formula  symmetry  functional  N(E) within ~0.4 eV of EF [states/eV per atom]
ordered Sn₀.₂₅Ge₀.₇₅  P3m1, no. 156  r²SCAN  0.164